DFT results

DD-r2SCAN run on zinc-blende GaAs (F-43m), N on As's site next to interstitial H, net spin 1 μB at charge 0 and 0 μB at charge -1, in a metastable form at charge 0 finished: offset ΔQ of the potential energy curve minima for charge states 0 and -1 = 11.50 amu^½ Å, largest shift in atomic position between the relaxed 0 and -1 charge states = 1.18 Å
HSE06 run on anatase titanium dioxide, tin at the titanium position (Sn_Ti), spin magnetic moments of 1 and 0 μB in charge states +1 and 0, respectively finished: offset ΔQ of the potential energy curve minima for charge states +1 and 0 = 2.39 amu^½ Å, largest shift in atomic position between the relaxed +1 and 0 charge states = 0.18 Å
HISS run on C (Fd-3m), Ti on C's site, net spin 0 μB at charge 0 and 1 μB at charge -1 finished: offset ΔQ of the potential energy curve minima for charge states 0 and -1 = 3.49 amu^½ Å, largest shift in atomic position between the relaxed 0 and -1 charge states = 0.46 Å
HSE06 run on an N vacancy near the interface of Al2SiO5 on GaN(0001), 0.8 Å into the GaN from interface 2, the N face, (000-1), of GaN against Al2SiO5, at a site bonded to 3 Ga + 1 Si (remark: one site in one model; one charge is only metastable; includes a wider rearrangement of the stack; this method missed its lab check; includes rebonding) finished: total mass-weighted displacement, +1/-1 = 17.2 amu^½ Å